Simulation summary

Calculations on Sn6SiO8 in P63mc with PBE (remark: doubtful: it includes the strain energy of another functional's geometry) yield a ΔH_f of -1.47 eV per atom.
With r2SCAN+rVV10, we obtain for PbSi3C2Ge2 in P3m1 an average volume per atom of 16.4 A^3/atom.
Calculations on In4Ga2N3As3 in Cm with PET-MAD-S 1.6 (machine-learned potential) yield a ΔH_f of -0.10 eV per atom.
Calculations on Cu3Au-type HfRh3 with PBEsol yield a lattice parameter along the a axis of 3.889 Å, a calculated density of 13.76 g/cc and an average nearest-neighbor distance of 2.750 Å. Experiment gives it a = 3.912 Å (Cu3Au type).
Calculations on NbReTe4 (niobium rhenium telluride) in P-6m2 with LDA yield a density of states within about 0.2 eV of the Fermi energy of 0.822 states/eV per atom.
With PBE, we obtain for RuPdGe2 (ruthenium palladium germanide) in Pmn21 a ΔH_f of -0.30 eV per atom.
With AM05, we obtain for CuZn5O6 in P3m1 (remark: doubtful) a density of states within about 0.4 eV of the Fermi energy of 0.252 states/eV per atom, a spin polarization near the Fermi level of -26.94 % and a maximum site-projected spin moment of 0.276 μ_B.
Calculations on In2Sb2Se3Te3 in Imm2 (-3% uniaxial strain along [001], other dimensions held) with r2SCAN yield a calculated bandgap of 0.00 eV.
Calculations on rutile VO2 (under uniaxial strain of -2% in the [001] direction) with PBEsol yield a calculated bandgap of 0.00 eV. In experiments on unstrained VO2 (monoclinic M1, P21/c), the band gap is 0.7 eV (approximate, insulating phase below 68 C).
With LDA, we obtain for SrPbHfTiO6 in Pmmm (-1.5% equibiaxial strain in (001)) (remark: doubtful) an electron band mass of 0.70 m₀.
Calculations on WTiO4 (tungsten titanium oxide) in Cmmm (under uniaxial strain of +2.25% in the [001] direction) with PET-OMAD-S (machine-learned potential) yield an energy relative to the unstrained structure of 4.627 meV/atom and an applied uniaxial stress (σ > 0 for tension) of 6.050 GPa.
Calculations on beta-NaBH4 in P42/nmc with PBEsol yield a calculated density of 1.222 g/cc and an average nearest-neighbor distance of 1.423 Å. Experimentally, NaBH4 (Fm-3m) has a density of 1.07 g/cm³.